First-principles data

- CH2OH adsorbed on Mo(110) already carrying 5.3 Cl adatoms per square nanometre, A = 1.12 nm²: rev-vdW-DF2 (remark: the layer rearranges into a higher form than its reference, and a lower one may exist) shortest C-Mo distance (adsorbate C, surface Mo) 2.26 Å, shortest O-Mo distance (adsorbate O, surface Mo) 2.23 Å, length of the C–H bond in the adsorbed state 1.11 Å, length of the C–O bond in the adsorbed state 1.50 Å, length of the O–H bond in the adsorbed state 0.98 Å